Ba2Pd4InSn3 (P-4m2), neutral In-on-Pd antisite (site 3 of 3), 30-atom cell, from the pure elements by HSE06 (remark: doubtful: it includes the strain energy of another functional's geometry) => defect formation energy 0.86 eV